Cd2Mg2STe3 (Cm, no. 8), biaxially strained by -1.2% in the (001) plane by GGA-PBEsol -> volume 30.6 Å³/atom
Au2AgTeSe3I (Cm, no. 8) by PET-OMAD-S (machine-learned potential) -> lowest optical phonon at the zone centre (negative if imaginary) 12.88 cm⁻¹